Formula  Space group  Case  Functional  Remark  Result
Sn2GeSiO8  Cmm2  -  revPBE  -  effective mass of electrons 0.20 m_0
Sn3MgO4  P4mm  -  PBE0@PBE  -  calculated energy gap 2.56 eV
W2Zr2SeTe7  Pm  -  rev-vdW-DF2  -  DOS within ~0.4 eV of E_F 0.635 states/eV per atom
MoVC2  Pmma  -  vdW-DF-cx  doubtful: it includes the strain energy of another functional's geometry  E_f -0.19 eV atom⁻¹
Y2Ga3N5  I4/mmm  -  PET-OMat-S (machine-learned potential)  -  frequency of the lowest Γ-point optical mode (negative values denote imaginary frequencies) -300.6 cm^-1
lead zirconium selenide PbZrSe3  P4mm  -  MACE-MPA-0 (machine-learned potential)  -  frequency of the lowest Γ-point optical mode (negative values denote imaginary frequencies) -33.06 cm^-1
Ba4HfZrPb2O12  P4/mmm  -  PBE  -  density 7.582 g/cc; average distance from each atom to its closest neighbor 2.291 Å; a 6.050 Å; length of lattice vector c 8.528 Å; mean distance between the lead site and the 5 closest atoms 2.150 Å
tungsten molybdenum oxide WMoO6  Cmm2  started as Cmm2 (form 1)  PBE  -  calculated energy gap 1.16 eV